r²SCAN gives GaRh2Y2 (Immm) a cell volume per atom of 19.9 A^3/atom.
r²SCAN gives In2PtPd (Fm-3m) a mean Pd Bader volume of 17.9 Å³, a mean Pt Bader volume of 21.5 Å³ and a mean In Bader volume of 15.4 Å³.